When N on O's site next to Zr on Hf's site in monoclinic HfO2 (P21/c) (charge -1, on the O site with 4 Hf at 2.14 to 2.25 Å) is calculated with r²SCAN (remark: such values missed their lab check), the initial-state O 1s binding-energy shift from the perfect crystal (one atom 2.1 Å from the defect's centre) is -0.34 eV, the initial-state O 1s binding-energy shift from the perfect crystal (mean over 2 atoms 2.2 Å from the defect's centre) is -0.26 eV, the initial-state O 1s binding-energy shift from the perfect crystal (mean over 2 atoms 3.0 Å from the defect's centre, the lower in value of 2 sorts there) is -0.26 eV, the initial-state O 1s binding-energy shift from the perfect crystal (one atom 3.0 Å from the defect's centre, the higher in value of 2 sorts there) is -0.20 eV, the initial-state O 1s binding-energy shift from the perfect crystal (one atom 3.3 Å from the defect's centre) is -0.26 eV and the initial-state O 1s binding-energy shift from the perfect crystal (mean over 2 atoms 3.5 Å from the defect's centre) is -0.22 eV.